Simulation summary

intermetallic YAgGa<sub>2</sub>Al [No. 119] was studied in r2SCAN, where its states at the Fermi level per eV per atom of its element (Y 4d) equals 0.42, its states at the Fermi level per eV per atom of its element (Ag 4d) equals 0.042, its states at the Fermi level per eV per atom of its element (Ga 4s) equals 0.011, its states at the Fermi level per eV per atom of its element (Ga 4p) equals 0.15 and its states at the Fermi level per eV per atom of its element (Al 3p) equals 0.11.